DFT results

Compound & Symmetry & System & Theory & Remark & Result \\
\hline
zirconium nitride & Fm-3m, cubic & gallium impurity atoms dissolved, rich limits from the elemental reference phases or the onset of spontaneous vacancy formation, neglecting secondary compound phases & r2SCAN & this method missed its lab check & Zr-rich equilibrium activation enthalpy of diffusion via V_N, with its most stable site as the zero of energy 3.15 eV; N-rich equilibrium activation enthalpy of diffusion via V_N, with its most stable site as the zero of energy 8.69 eV \\
tantalum nitride & P-6m2, hexagonal & osmium impurity atoms dissolved, rich limits from the elemental reference phases or the onset of spontaneous vacancy formation, neglecting secondary compound phases & RPBE on r²SCAN geometries & the same calculation in r2SCAN missed its lab check; may not be converged with the cell's size; this route is in doubt & Ta-rich equilibrium activation enthalpy of diffusion via V_N, with its most stable site as the zero of energy 8.02 eV; N-rich equilibrium activation enthalpy of diffusion via V_N, with its most stable site as the zero of energy 13.69 eV \\
niobium nitride & P-6m2, hexagonal & tin impurity atoms dissolved, rich limits from the elemental reference phases or the onset of spontaneous vacancy formation, neglecting secondary compound phases & r2SCAN & this method missed its lab check; this route is in doubt & Nb-rich equilibrium activation enthalpy of diffusion via V_N, with its most stable site as the zero of energy 9.06 eV; N-rich equilibrium activation enthalpy of diffusion via V_N, with its most stable site as the zero of energy 17.03 eV \\